Computed values

Within PET-MAD-S 1.6 (machine-learned potential), a neutral Nb-on-Ge antisite in ZrNbCGe (P-3m1) (32-atom cell, from the pure elements) is found to have a formation energy of 2.72 eV. Within PBEsol, the Au2Ag3Cu2 (100) surface (Cmmm) (10.2 Å thick layer) is found to have a density of states within about 0.2 eV of the Fermi level of 0.319 states/eV per atom. Within r²SCAN+SOC, UMoC2 (Pnma) is found to have a density of states within about 0.4 eV of the Fermi level of 0.940 states/eV per atom. Within r2SCAN, Al4AsPSb2 (C2) is found to have a hole mass (harmonic mean over directions) of 0.299 m_e and an energy of mixing from Al2AsSb and Al2PSb in the I-42d structure of 1.033 meV/atom. ZrTaC2 (P4/nmm) was studied in r2SCAN, where its formation energy equals -0.91 eV/atom. Within HSE06, the Mg(Li) defect in Li2TlBiCl6 (R-3) (1/6 substitution) is found to have a substitution energy of 0.51 eV. Within r2SCAN, the SrCaNI (11-20) surface (R-3m) (9.6 Å thick layer) is found to have a surface energy of 0.59 J/m2. Within r2SCAN, the Hf2ZnC (10-10) surface (P6_3/mmc) (5.6 Å thick layer) is found to have a work function of 3.80 eV. ZnCd5Be2S4Te4 (Cm) was studied in PET-OMAD-S+D3(BJ) (machine-learned potential), where its shear modulus (Hill average) equals 19.58 GPa, its Young's modulus (Hill average) equals 52.87 GPa, its highest zone-centre vibration of the computed cell equals 549.1 cm⁻¹, its energy of mixing from Cd3BeS2Te2 and Zn3BeS2Te2 in the Pm structure equals -8.546 meV/atom, its Poisson's ratio (Hill average) equals 0.350 and its longitudinal speed of sound in a polycrystal equals 3.958 km/s. The Va(C)^0 defect (next to 5 Ti and 1 V) in Ti2VC2 (C2/m) (periodic cell with 30 atoms) was studied in r2SCAN (remark: doubtful: the average over energy may be far from the value at the Fermi level itself, and can even change the other way), where its density of states within about 0.4 eV of the Fermi level equals 0.586 states/eV per atom. The Sn(P) defect (4-fold site) in Sr2Zn2P3 (P-1) (1/12 substitution) was studied in PBE0 (remark: doubtful), where its net spin moment of the cell equals 0.500 μB and its largest spin moment on one atom equals 0.102 μB. Within PBEsol, a neutral Ti vacancy (site 1 of 3) in Ti2S3 (P-31c) (40-atom cell, Ti-rich) is found to have a formation energy of 3.82 eV. Within HSE06, a neutral H interstitial in LaAl3Ge2 (P63/mmc) (48-atom cell) is found to have a density of states within about 0.4 eV of the Fermi level of 0.327 states/eV per atom. Within r²SCAN+SOC, Hf3Ti2Sb3 (P6_3/mcm) is found to have a density of states within about 0.4 eV of the Fermi level of 0.754 states/eV per atom. MgZrRhNi (F-43m) was studied in PBEsol, where its density of states within about 0.4 eV of the Fermi level equals 0.667 states/eV per atom. the Hf4RuRh3 (100) surface (I4/mmm) (4.5 Å thick layer) was studied in HSE06, where its work function equals 3.94 eV. Sc4CS3 (Cmmm) was studied in PBEsol, where its volume equals 16.0 Å³/atom. Co2Pt2NiAl (C2/m) was studied in HSE06, where its density of states within about 0.2 eV of the Fermi level equals 0.317 states/eV per atom, its spin polarisation near the Fermi level equals -29.69 % and its largest spin moment on one atom equals 2.107 μB. Within HSE06, the As(S) defect (next to 2 Cu and 2 Zr) in a sheet of Cu2ZrS3 (1/18 substitution) (remark: doubtful) is found to have a work function of 6.09 eV. Within PET-OMat-S (machine-learned potential), a neutral Ni vacancy (4-fold site) in Y2CoNi3Ga4 (P-4m2) (30-atom cell, from the pure elements) is found to have a formation energy of 0.92 eV. Within WC, the (001) surface of Pt4Cu5 (I4/mmm) (3.8 Å film) is found to have a work function of 5.13 eV. Within PBEsol+DMFT, FeNi5Ga2 (I4/mmm) is found to have a largest lasting moment of a d shell in the paramagnet of 2.587 μB and a largest instantaneous moment of a d shell of 2.787 μB. Within LDA, Ta substituting for Sn in rutile SnO2 (P42/mnm) (1 in 8) is found to have a substitution energy of -2.84 eV. Sc2Co3Cu3Au (Cm) was studied in r2SCAN, where its volume equals 13.9 Å³/atom. V substituting for Hf (next to 5 Hf, 4 Rh and 4 Zr) in Hf3ZrRh2 (P4mm) (1 in 12) was studied in r2SCAN, where its density of states within about 0.4 eV of the Fermi level equals 0.701 states/eV per atom. LaSbO4 (C2/c) was studied in HSE06, where its theoretical widest gap near the Fermi level equals 4.275 eV and its theoretical gap between filled and empty levels equals 4.275 eV. ScAl4N5 (Imm2) was studied in HSE06, where its volume equals 11.1 Å³/atom. Within MS0, Y9ZrIn6 (P1) (far pair) is found to have a density of states within about 0.4 eV of the Fermi level of 0.899 states/eV per atom. The Sn(S) defect in 1T-TiS2 (1/18 substitution) was studied in r²SCAN+rVV10, where its theoretical widest gap near the Fermi level equals 0.231 eV and its theoretical gap between filled and empty levels equals 0.000 eV. As measured, undoped TiS2 (C6, P-3m1) has an optical gap of 0.7 eV (298 K, Ti1+xS2, x near 0). Within PBEsol, CaMgAg6 (Pmm2) is found to have a density of states within about 0.4 eV of the Fermi level of 0.325 states/eV per atom. Within PBEsol+DMFT, BaFeO6I (P312) (remark: not the ground state) is found to have a largest lasting moment of a d shell in the paramagnet of 4.711 μB and a largest instantaneous moment of a d shell of 4.738 μB. Within PBEsol, the HgSe (100) surface (Pmn2_1) (15.8 Å thick layer) is found to have a surface energy of -0.04 J/m2.